Relaxed structures from a DFT study of interstitial C near the interface of amorphous Al2O3 on amorphous InGaZn4O7

They can include metastable forms and reference structures, such as a clean host or a free molecule. Learned potentials proposed many of the starting structures, and made any amorphous part.

A periodic cell (Al52CGa11In11O155Zn44, charge +3, net moment 1 μB), relaxed in HSE06:
274
Lattice="11 0 0 0 11 0 0 0 25.5228" pbc="T T T"
O 2.117 0.305 0.027
Al 3.556 1.336 0.008
Zn 10.31 7.855 -0.001
Zn 0.5 1.351 0.103
O 5.503 3.975 0.119
O 8.379 7.663 0.14
Al 10.627 4.597 0.33
Ga 6.606 0.503 0.438
Zn 5.049 8.596 0.366
In 7.356 5.721 0.491
Zn 2.132 7.011 0.462
O 6.946 9.729 0.607
O 3.193 8.859 0.793
Zn 8.554 2.4 1.341
O 2.969 5.569 1.432
O 5.966 7.114 1.472
O 3.915 1.868 1.678
O 10.352 1.618 1.782
O 7.667 4.082 1.978
O 6.739 1.427 2.077
O 10.775 4.502 2.145
In 7.72 8.38 2.078
In 5.579 3.227 2.162
O 1.04 7.553 2.176
Zn 4.394 6.449 2.426
Zn 1.36 5.653 2.616
Zn 2.436 8.913 2.632
Zn 10.691 10.962 2.694
O 8.864 6.768 2.781
O 9.44 9.517 2.88
Ga 2.995 0.963 3.011
Zn 0.276 2.793 3.121
O 1.616 10.667 3.059
Zn 10.49 7.829 3.288
O 4.759 4.774 3.429
Zn 6.149 0.259 3.473
In 8.959 4.852 3.581
O 3.744 7.805 3.72
O 6.884 9.422 3.663
O 4.283 10.84 3.742
O 2.057 2.391 3.768
O 1.894 5.43 4.535
Zn 5.205 8.806 4.471
Ga 8.613 10.151 4.501
O 4.884 2.397 4.611
In 3.275 3.78 4.746
O 10.236 0.216 4.792
O 10.262 3.405 4.758
Zn 5.923 5.496 4.763
O 0.803 8.394 4.832
O 7.402 4.314 4.872
O 7.411 0.542 5.104
Zn 1.062 10.376 5.07
Zn 2.487 7.293 5.153
O 9.662 6.201 5.304
Zn 4.306 0.64 5.578
O 6.374 7.107 5.643
In 6.745 2.546 5.708
O 8.774 8.851 5.795
Zn 9.765 1.72 5.948
In 0.327 4.852 5.866
Ga 8.142 7.079 5.992
O 2.483 0.159 6.195
O 5.069 9.643 6.21
In 10.572 8.021 6.473
O 4.593 4.824 6.588
O 1.934 3.619 6.671
Zn 6.676 10.753 6.84
O 3.083 7.657 6.986
O 5.501 1.342 7.083
Zn 1.722 1.647 7.121
O 8.278 2.331 7.156
C 5.45 4.131 7.158
Zn 3.291 9.627 7.273
O 0.429 6.263 7.423
Zn 5.797 8.235 7.367
O 10.874 1.502 7.604
O 0.675 9.306 7.625
O 8.654 7.129 7.815
O 5.887 4.049 8.289
Zn 1.5 7.702 8.329
Zn 3.816 6.491 8.41
O 6.868 9.642 8.387
Zn 9.856 2.855 8.629
Ga 2.083 3.891 8.569
Zn 4.324 1.196 8.652
Zn 7.126 2.236 8.716
O 5.679 6.854 8.681
Zn 0.194 10.859 8.667
O 2.652 2.14 8.907
Zn 10.237 5.722 9.001
Zn 7.372 5.86 8.966
O 3.989 10.294 8.96
O 8.688 4.507 9.241
O 0.408 4.012 9.347
In 8.443 8.692 9.347
O 3.188 5.024 9.373
O 9.659 10.267 9.719
O 5.823 1.45 9.931
O 2.579 7.677 9.873
O 8.662 2.097 10.077
Zn 5.767 10.282 10.14
O 10.667 7.154 10.225
O 1.312 10.979 10.273
O 7.674 7.174 10.508
Zn 5.7 7.333 10.613
In 2.962 9.624 10.739
Ga 8.694 0.447 10.877
In 2.253 1.706 11.05
Ga 8.454 3.713 11.115
Ga 1.269 7.226 11.136
O 7.382 10.257 11.23
O 6.647 3.951 11.327
Zn 3.581 5.057 11.338
O 4.865 8.895 11.326
Ga 5.509 2.482 11.429
Zn 0.496 4.397 11.377
Zn 10.913 10.035 11.468
O 3.806 3.141 11.608
O 3.633 0.329 11.796
O 9.675 4.958 11.776
Zn 9.136 6.966 11.797
O 5.019 6.162 12.034
O 1.329 8.822 12.024
O 0.793 2.671 12.149
O 1.784 5.737 12.1
O 9.879 0.469 12.233
O 9.536 8.694 12.611
Zn 6.54 5.295 12.842
O 8.497 2.657 12.855
Zn 7.838 9.575 13.033
O 5.758 1.58 13.108
Zn 4.775 7.854 13.088
Ga 10.25 2.046 13.182
Al 4.235 0.518 13.42
O 8.088 6.246 13.606
Zn 0.115 8.58 13.714
Zn 9.732 5.275 13.798
O 3.029 7.534 13.907
Ga 7.175 2.418 14.124
Zn 4.348 3.263 14.087
Al 2.048 6.06 14.097
O 6.44 8.326 14.096
Zn 1.653 2.644 14.21
O 0.254 6.661 14.221
O 3.286 1.637 14.269
O 6.217 4.048 14.344
O 2.747 4.408 14.256
O 4.296 9.954 14.325
O 0.276 1.241 14.426
O 10.528 3.695 14.393
O 7.271 10.641 14.587
O 1.292 9.643 14.849
Al 7.631 7.3 14.992
Al 2.902 8.928 14.971
Al 5.859 9.758 15.251
Al 0.396 -0.001 15.58
O 7.842 1.886 15.762
O 9.117 7.796 15.84
O 9.741 10.407 15.949
Al 8.164 0.18 15.983
O 4.353 5.684 16.005
O 1.823 6.008 15.998
Al 10.765 3.755 16.121
Al 5.903 4.765 16.075
Al 0.173 6.714 16.06
O 4.605 3.241 16.166
Al 2.982 4.421 16.167
O 6.837 6.36 16.217
O 1.501 3.247 16.267
O 5.361 0.153 16.532
O 10.104 5.397 16.566
O 3.216 8.409 16.607
O 6.434 8.894 16.689
O 7.395 4.139 16.99
Al 9.755 8.963 16.977
O 0.895 0.54 17.092
Al 4.846 1.767 17.105
O 0.354 8.194 17.067
O 9.852 2.86 17.258
Al 3.511 6.491 17.401
Al 7.958 2.517 17.538
Al 8.553 5.348 17.539
Al 1.61 2 17.552
O 7.75 0.026 17.722
Al 6.428 7.45 17.79
Al 1.937 8.644 17.829
O 3.284 1.524 17.921
O 3.069 4.728 17.934
Al 6.097 10.238 17.958
O 6.163 2.319 18.211
O 5.028 6.547 18.416
O 7.785 6.588 18.558
O 2.425 7.192 18.627
O 9.469 9.426 18.669
O 2.214 10.028 18.837
O 1.084 2.946 18.941
O 8.774 1.9 19.108
Al 10.184 3.067 19.106
O 9.172 4.577 19.1
O 5.963 8.817 19.055
Al 8.934 0.139 19.242
Al 3.316 0.34 19.232
O 5.072 0.115 19.293
Al 2.491 4.192 19.48
Al 5.727 3.089 19.717
O 3.924 3.102 20.084
O 6.435 4.684 20.059
O 1.115 5.3 20.066
Al 8.169 5.623 20.137
Al 5.168 5.919 20.054
O 0.712 8.41 20.141
Al 9.989 8.505 20.064
O 10.655 0.243 20.257
Al 1.999 6.965 20.323
Al 1.171 10.145 20.393
O 9.306 7.007 20.478
Al 5.003 8.646 20.537
O 3.546 5.574 20.624
O 7.736 10.791 20.56
Al 6.076 0.326 20.805
O 2.429 0.436 20.773
O 10.498 3.018 20.955
O 3.282 8.342 20.979
O 5.865 2.037 21.142
O 5.815 7.16 21.155
Al 0.541 4.354 21.4
O 5.275 9.986 21.646
Al 10.714 1.411 21.661
O 9.519 9.187 21.666
Al 4.202 2.601 21.808
O 2.152 3.745 22.025
O 8.354 5.544 22.02
O 1.797 6.652 22.132
Al 8.99 7.288 22.191
Al 8.352 10.455 22.232
O 0.936 10.075 22.332
O 9.216 1.085 22.537
Al 3.248 5.33 22.466
Al 2.317 0.313 22.558
Al 2.942 8.062 22.744
O 3.917 1.141 22.78
O 4.652 4.05 22.779
O 6.811 0.292 23.039
O 1.027 1.602 22.954
O 10.773 4.812 22.954
Al 5.922 7.221 23.01
O 7.579 7.953 22.962
O 4.173 6.814 23.138
Al 8.952 4.556 23.302
O 10.39 7.494 23.328
Al 10.582 9.345 23.299
O 7.533 3.361 23.367
Al 5.02 10.577 23.359
Al 7.873 1.642 23.524
O 3.217 9.844 23.492
Al 0.827 6.337 23.648
Al 1.603 3.268 23.746
Al 6 4.191 23.89
O 8.914 9.906 23.915
O 2.237 5.085 24.059
O 6.473 5.856 24.093
O 5.712 8.85 24.096
O 1.927 7.841 24.249
Al 7.592 8.886 24.518
O 2.965 2.741 24.764
O 0.254 9.533 25.032
Al 2.085 9.558 24.999
O 4.997 0.416 25.072
O 0.353 3.191 25.095
O 9.025 4.736 25.094
O 7.974 1.493 25.264
O 0.299 6.157 25.433
Zn 3.511 4.439 25.479

A periodic cell (Al52CGa11In11O155Zn44, charge +3, net moment 1 μB), relaxed in HSE06:
274
Lattice="11 0 0 0 11 0 0 0 25.5228" pbc="T T T"
O 2.117 0.307 0.032
Al 3.556 1.337 0.013
Zn 0.497 1.35 0.103
O 5.512 3.978 0.124
O 8.377 7.661 0.133
Al 10.627 4.597 0.334
Ga 6.604 0.502 0.441
Zn 5.048 8.588 0.366
In 7.352 5.715 0.494
Zn 2.139 7.008 0.464
O 6.946 9.728 0.605
O 3.196 8.861 0.798
Zn 8.555 2.389 1.349
O 2.979 5.569 1.437
O 5.964 7.108 1.468
O 3.915 1.866 1.683
O 10.354 1.611 1.785
O 7.669 4.07 1.99
O 6.738 1.42 2.083
O 10.779 4.499 2.147
In 7.717 8.371 2.071
In 5.58 3.225 2.173
O 1.054 7.546 2.17
Zn 4.408 6.435 2.447
Zn 1.369 5.646 2.62
Zn 2.449 8.903 2.646
Zn 10.701 10.954 2.696
O 8.861 6.755 2.767
O 9.444 9.509 2.87
Ga 2.994 0.955 3.011
Zn 0.28 2.791 3.119
O 1.622 10.659 3.062
Zn 10.492 7.82 3.25
O 4.764 4.761 3.441
Zn 6.144 0.24 3.47
In 8.946 4.841 3.584
O 3.754 7.796 3.736
O 6.886 9.411 3.654
O 2.058 2.381 3.777
O 4.28 10.846 3.756
O 1.887 5.426 4.539
Zn 5.24 8.757 4.497
Ga 8.618 10.137 4.491
O 4.918 2.404 4.644
O 10.246 0.198 4.793
O 10.256 3.391 4.753
In 3.27 3.772 4.753
O 0.82 8.394 4.804
O 7.406 4.305 4.917
Zn 5.886 5.438 4.862
O 7.423 0.518 5.099
Zn 1.077 10.37 5.079
Zn 2.494 7.284 5.168
O 9.658 6.188 5.28
Zn 4.322 0.649 5.582
O 6.358 7.115 5.625
In 6.794 2.514 5.702
O 8.759 8.828 5.778
Zn 9.791 1.702 5.949
In 0.323 4.834 5.864
Ga 8.127 7.055 5.958
O 2.498 0.152 6.213
O 5.097 9.631 6.223
O 4.557 4.787 6.439
In 10.568 7.993 6.404
O 1.909 3.604 6.68
Zn 6.696 10.739 6.851
O 3.021 7.7 7.011
O 5.543 1.347 7.081
Zn 1.729 1.636 7.141
O 8.305 2.302 7.154
Zn 3.341 9.637 7.278
C 4.96 4.135 7.429
O 0.411 6.263 7.407
Zn 5.834 8.215 7.377
O 10.879 1.508 7.617
O 0.544 9.317 7.615
O 8.614 7.08 7.783
O 6.072 4.082 7.938
Zn 1.403 7.764 8.342
O 6.901 9.623 8.398
Zn 3.741 6.631 8.513
Zn 4.336 1.232 8.641
Zn 9.865 2.858 8.637
Ga 2.103 3.901 8.565
Zn 7.135 2.242 8.703
O 5.643 6.843 8.687
Zn 0.152 10.871 8.681
O 2.648 2.143 8.921
Zn 7.34 5.824 8.905
Zn 10.23 5.715 8.987
O 4.01 10.32 8.97
O 8.689 4.501 9.24
O 3.249 5.022 9.345
In 8.512 8.643 9.288
O 0.428 4.032 9.352
O 9.628 10.267 9.751
O 5.823 1.492 9.915
O 2.539 7.702 9.858
O 8.666 2.102 10.082
Zn 5.778 10.271 10.126
O 10.659 7.194 10.167
O 1.304 10.979 10.267
O 7.686 7.168 10.471
Zn 5.733 7.334 10.62
In 2.959 9.639 10.742
Ga 8.665 0.458 10.898
In 2.246 1.711 11.049
Ga 8.451 3.727 11.107
Ga 1.236 7.239 11.134
O 6.642 3.969 11.316
Zn 3.582 5.063 11.335
O 4.851 8.882 11.313
O 7.317 10.337 11.295
Ga 5.508 2.495 11.428
Zn 0.493 4.399 11.375
Zn 10.9 10.05 11.472
O 3.801 3.15 11.611
O 3.623 0.337 11.802
O 9.675 4.981 11.767
Zn 9.096 6.974 11.806
O 5.017 6.168 12.033
O 1.314 8.83 12.021
O 0.787 2.675 12.149
O 1.776 5.751 12.081
O 9.867 0.477 12.244
O 9.519 8.698 12.61
Zn 6.532 5.296 12.845
O 8.492 2.678 12.856
Zn 7.824 9.591 13.041
O 5.748 1.601 13.112
Zn 4.767 7.862 13.084
Ga 10.242 2.054 13.185
Al 4.231 0.528 13.424
O 8.08 6.254 13.604
Zn 0.098 8.589 13.716
Zn 9.728 5.284 13.793
O 3.021 7.544 13.903
Ga 7.172 2.428 14.127
Zn 4.343 3.269 14.086
Al 2.043 6.071 14.1
O 6.431 8.333 14.098
Zn 1.649 2.651 14.21
O 0.249 6.669 14.216
O 3.28 1.644 14.275
O 6.214 4.057 14.348
O 2.741 4.418 14.25
O 4.289 9.962 14.325
O 0.268 1.253 14.431
O 10.525 3.706 14.391
O 7.26 10.65 14.597
O 1.283 9.651 14.845
Al 7.624 7.308 14.993
Al 2.894 8.937 14.97
Al 5.85 9.765 15.256
Al 0.39 0.007 15.581
O 7.84 1.895 15.764
O 9.116 7.803 15.836
Al 8.158 0.188 15.988
O 4.347 5.692 16.004
O 1.815 6.014 15.995
O 9.735 10.414 15.95
Al 10.761 3.763 16.12
Al 5.898 4.773 16.078
Al 0.165 6.722 16.058
O 4.601 3.248 16.167
Al 2.977 4.428 16.166
O 6.832 6.367 16.218
O 1.498 3.254 16.265
O 5.353 0.158 16.537
O 10.099 5.404 16.566
O 3.209 8.415 16.605
O 6.43 8.899 16.692
O 7.391 4.147 16.992
Al 9.751 8.969 16.978
O 0.893 0.545 17.092
Al 4.841 1.774 17.107
O 0.349 8.2 17.067
O 9.849 2.868 17.258
Al 3.508 6.496 17.403
Al 7.955 2.525 17.541
Al 8.551 5.353 17.542
Al 1.607 2.006 17.551
O 7.745 0.032 17.726
Al 6.425 7.455 17.793
Al 1.933 8.649 17.831
O 3.28 1.531 17.923
O 3.064 4.735 17.934
Al 6.092 10.243 17.962
O 6.16 2.325 18.211
O 5.026 6.549 18.416
O 7.783 6.594 18.559
O 2.423 7.198 18.629
O 9.465 9.431 18.669
O 2.212 10.034 18.838
O 1.082 2.951 18.94
O 8.773 1.905 19.108
Al 10.183 3.072 19.107
O 9.17 4.581 19.101
O 5.958 8.821 19.057
Al 8.931 0.144 19.245
Al 3.313 0.346 19.234
O 5.07 0.121 19.297
Al 2.489 4.196 19.481
Al 5.724 3.093 19.72
O 3.921 3.106 20.085
O 6.434 4.688 20.06
O 1.114 5.303 20.07
Al 8.167 5.627 20.14
Al 5.166 5.923 20.056
O 0.709 8.414 20.14
Al 9.986 8.509 20.064
O 10.652 0.247 20.258
Al 1.998 6.969 20.325
Al 1.169 10.149 20.394
O 9.304 7.011 20.478
Al 4.999 8.65 20.54
O 3.544 5.578 20.626
O 7.733 10.795 20.562
Al 6.073 0.33 20.811
O 2.426 0.441 20.774
O 10.498 3.021 20.956
O 3.279 8.345 20.982
O 5.862 2.042 21.144
O 5.813 7.163 21.156
Al 0.542 4.356 21.404
O 5.272 9.988 21.649
Al 10.713 1.414 21.663
O 9.518 9.191 21.666
Al 4.198 2.605 21.81
O 2.152 3.747 22.028
O 8.356 5.547 22.021
O 1.796 6.654 22.135
Al 8.989 7.291 22.192
Al 8.351 10.458 22.233
O 0.935 10.078 22.331
O 9.215 1.087 22.539
Al 3.248 5.332 22.469
Al 2.315 0.315 22.56
Al 2.941 8.064 22.748
O 3.916 1.143 22.781
O 4.651 4.052 22.782
O 6.809 0.295 23.039
O 1.026 1.604 22.957
O 10.773 4.814 22.957
Al 5.922 7.223 23.011
O 7.577 7.957 22.959
O 4.173 6.816 23.139
Al 8.951 4.558 23.305
O 10.391 7.497 23.328
Al 10.582 9.349 23.298
O 7.534 3.362 23.368
Al 5.017 10.579 23.362
Al 7.873 1.643 23.527
O 3.215 9.846 23.495
Al 0.827 6.337 23.651
Al 1.605 3.27 23.751
Al 6.001 4.192 23.891
O 8.913 9.909 23.915
O 2.239 5.086 24.062
O 6.474 5.857 24.091
O 5.71 8.851 24.096
O 1.928 7.842 24.253
Al 7.591 8.887 24.517
O 2.968 2.744 24.768
O 0.254 9.535 25.032
Al 2.085 9.558 25.006
O 4.996 0.418 25.074
O 0.353 3.191 25.097
O 9.024 4.735 25.099
O 7.972 1.493 25.267
O 0.298 6.157 25.433
Zn 3.517 4.44 25.484
Zn 10.307 7.854 25.513

A periodic cell (Al52CGa11In11O155Zn44, charge +2), relaxed in HSE06:
274
Lattice="11 0 0 0 11 0 0 0 25.5228" pbc="T T T"
O 2.132 0.318 0.027
Al 3.564 1.354 0.013
Zn 0.514 1.352 0.111
O 5.498 3.933 0.071
O 8.454 7.766 0.065
Zn 10.383 7.88 0.086
Al 10.638 4.593 0.309
Zn 5.068 8.564 0.367
Ga 6.575 0.501 0.517
Zn 2.187 7.012 0.451
In 7.506 5.824 0.569
O 6.975 9.746 0.587
O 3.21 8.858 0.79
Zn 8.602 2.271 1.411
O 3.031 5.577 1.407
O 5.986 7.156 1.444
O 3.942 1.893 1.668
O 10.4 1.504 1.805
O 7.737 3.943 2.015
In 7.81 8.433 2.026
In 5.672 3.219 2.054
O 10.81 4.445 2.103
O 6.77 1.377 2.161
O 1.065 7.525 2.177
Zn 4.505 6.346 2.427
O 8.652 6.563 2.38
Zn 1.404 5.591 2.551
Zn 2.532 8.808 2.672
Zn 10.838 10.831 2.668
O 9.642 9.299 2.913
Ga 3.036 1.033 3.04
O 1.787 10.612 3.069
Zn 0.233 2.742 3.172
O 4.872 4.62 3.377
In 9.007 4.877 3.457
Zn 10.708 7.712 3.537
O 7.064 9.521 3.617
O 3.931 7.796 3.705
Zn 6.396 0.432 3.832
O 2.042 2.423 3.767
O 4.456 0.268 3.912
O 1.824 5.403 4.441
Zn 5.521 8.66 4.461
Ga 8.802 9.985 4.51
O 10.391 0.125 4.721
O 10.083 3.443 4.715
In 3.22 3.819 4.884
Zn 5.7 5.614 4.887
O 5.896 2.592 5.03
O 9.925 6.413 4.985
O 1.042 8.315 4.965
Zn 1.127 10.256 5.043
O 7.642 5.093 5.122
Zn 2.812 7.084 5.225
O 7.803 0.387 5.332
O 6.411 7.277 5.598
C 4.806 2.417 5.695
Zn 4.089 10.929 5.745
In 0.289 4.847 5.75
Ga 8.199 6.953 5.886
O 8.925 8.755 5.882
O 4.131 5.367 5.993
Zn 9.607 1.304 6.069
O 5.408 9.69 6.145
O 2.322 0.048 6.326
In 7.395 3.466 6.253
In 10.781 7.934 6.618
O 4.868 1.707 6.749
O 1.726 3.55 6.681
Zn 7.093 10.404 6.831
O 3.275 7.878 6.958
Zn 1.607 1.617 7.081
Zn 5.286 8.13 7.316
O 8.376 2.183 7.383
O 0.573 6.121 7.425
O 10.806 1.401 7.667
O 8.774 6.883 7.71
Zn 2.546 9.525 7.729
Zn 4.701 5.165 7.827
O 0.617 9.318 7.798
O 6.322 4.087 7.915
Zn 2.368 6.769 8.254
Ga 1.959 3.856 8.532
O 6.909 9.555 8.497
O 5.609 6.727 8.582
Zn 4.169 1.18 8.685
Zn 9.874 2.772 8.748
Zn 0.033 10.826 8.79
O 2.524 2.137 8.917
Zn 7.06 2.562 8.938
Zn 7.316 5.712 8.873
O 3.902 10.295 8.934
Zn 10.222 5.702 8.964
O 3.155 5.108 9.072
O 8.728 4.444 9.318
In 8.53 8.464 9.251
O 0.382 4.015 9.443
O 5.688 1.522 9.831
O 9.5 10.19 9.838
O 2.337 7.786 9.85
Zn 5.753 10.182 10.073
O 8.613 2.083 10.18
O 10.379 7.183 10.218
O 1.222 10.995 10.343
Zn 5.54 7.262 10.442
O 7.543 7.098 10.45
In 2.876 9.618 10.779
Ga 8.539 0.416 10.934
Ga 1.032 7.32 11.03
In 2.154 1.729 11.062
Ga 8.423 3.72 11.18
Zn 3.447 5.139 11.238
O 6.585 3.918 11.295
O 4.777 8.836 11.257
Ga 5.386 2.483 11.393
Zn 0.414 4.428 11.444
O 7.094 10.498 11.434
O 3.693 3.212 11.466
Zn 10.802 10.074 11.527
O 3.569 0.357 11.787
O 9.604 4.989 11.846
Zn 8.94 6.973 11.818
O 1.681 5.825 12.005
O 4.927 6.147 11.971
O 1.174 8.83 12.06
O 0.697 2.681 12.176
O 9.746 0.468 12.296
O 9.375 8.685 12.67
Zn 6.443 5.297 12.796
O 8.434 2.711 12.921
Zn 4.728 7.85 13.021
O 5.641 1.667 13.115
Zn 7.711 9.617 13.056
Ga 10.164 2.045 13.207
Al 4.154 0.557 13.415
O 7.976 6.251 13.622
Zn 10.984 8.593 13.732
Zn 9.647 5.309 13.834
O 2.986 7.569 13.883
Ga 7.091 2.448 14.143
Zn 4.288 3.297 14.103
Al 1.989 6.11 14.061
O 6.331 8.352 14.115
O 3.189 1.693 14.227
Zn 1.563 2.706 14.195
O 2.691 4.461 14.224
O 0.199 6.682 14.235
O 6.155 4.091 14.347
O 4.213 10.011 14.335
O 10.496 3.742 14.409
O 0.205 1.278 14.456
O 7.175 10.678 14.623
O 1.214 9.656 14.848
Al 7.55 7.338 14.99
Al 2.834 8.955 14.953
Al 5.766 9.789 15.273
Al 0.342 0.022 15.588
O 7.781 1.913 15.778
O 9.039 7.837 15.838
Al 8.1 0.204 15.996
O 4.313 5.712 16.003
O 1.794 6.038 15.991
O 9.684 10.439 15.963
Al 10.732 3.792 16.131
Al 5.865 4.803 16.074
Al 0.154 6.735 16.069
O 4.557 3.264 16.164
Al 2.932 4.465 16.157
O 6.788 6.397 16.236
O 1.468 3.281 16.268
O 5.296 0.181 16.563
O 10.072 5.436 16.584
O 3.162 8.44 16.591
O 6.367 8.925 16.703
O 7.364 4.177 16.985
Al 9.704 8.984 16.976
O 0.868 0.564 17.092
Al 4.81 1.804 17.123
O 0.306 8.215 17.073
O 9.817 2.893 17.26
Al 3.484 6.52 17.404
Al 7.928 2.556 17.539
Al 8.517 5.386 17.546
Al 1.581 2.026 17.551
O 7.706 0.045 17.736
Al 6.395 7.482 17.8
Al 1.899 8.675 17.831
O 3.251 1.559 17.94
O 3.036 4.758 17.931
Al 6.054 10.268 17.979
O 6.136 2.36 18.212
O 4.999 6.571 18.422
O 7.757 6.625 18.569
O 2.4 7.223 18.625
O 9.445 9.454 18.671
O 2.194 10.057 18.837
O 1.056 2.976 18.937
O 8.749 1.926 19.105
Al 10.158 3.098 19.109
O 9.14 4.604 19.101
O 5.938 8.842 19.071
Al 8.907 0.165 19.24
Al 3.298 0.364 19.242
O 5.056 0.152 19.317
Al 2.478 4.216 19.483
Al 5.712 3.118 19.728
O 3.913 3.133 20.092
O 6.423 4.713 20.061
O 1.106 5.327 20.069
Al 8.151 5.657 20.148
Al 5.156 5.947 20.063
O 0.701 8.437 20.135
Al 9.977 8.531 20.06
O 10.64 0.274 20.261
Al 1.994 6.992 20.328
Al 1.155 10.171 20.403
O 9.302 7.03 20.476
O 3.534 5.602 20.626
Al 4.996 8.667 20.559
O 7.722 10.819 20.56
Al 6.066 0.356 20.842
O 2.416 0.456 20.778
O 10.485 3.052 20.953
O 3.274 8.361 20.983
O 5.858 2.074 21.15
O 5.81 7.178 21.168
Al 0.539 4.38 21.403
Al 10.701 1.446 21.661
O 9.521 9.216 21.657
O 5.26 10.007 21.658
Al 4.2 2.638 21.825
O 2.152 3.765 22.02
O 8.345 5.578 22.025
O 1.8 6.673 22.137
Al 8.995 7.321 22.194
Al 8.366 10.496 22.221
O 0.938 10.087 22.336
O 9.202 1.136 22.535
Al 3.251 5.355 22.475
Al 2.316 0.331 22.563
O 3.916 1.164 22.779
O 4.668 4.093 22.785
Al 2.942 8.084 22.753
O 1.023 1.62 22.938
O 7.58 8.007 22.939
O 6.806 0.318 23.019
O 10.771 4.837 22.951
Al 5.937 7.246 23.035
O 4.18 6.839 23.148
Al 8.948 4.582 23.302
O 10.401 7.519 23.318
Al 10.588 9.361 23.313
O 7.544 3.383 23.369
Al 5.024 10.589 23.377
O 3.218 9.862 23.497
Al 7.862 1.66 23.555
Al 1.598 3.277 23.739
Al 0.823 6.36 23.653
Al 6.03 4.242 23.903
O 8.935 9.969 23.893
O 2.237 5.095 24.055
O 6.509 5.903 24.145
O 5.717 8.88 24.095
O 1.927 7.86 24.253
Al 7.615 8.946 24.494
O 2.951 2.744 24.754
O 0.271 9.559 25.047
Al 2.103 9.572 25.017
O 5.002 0.43 25.081
O 0.336 3.178 25.069
O 9.042 4.763 25.083
O 7.928 1.497 25.293
O 0.32 6.16 25.436
Zn 3.533 4.429 25.463
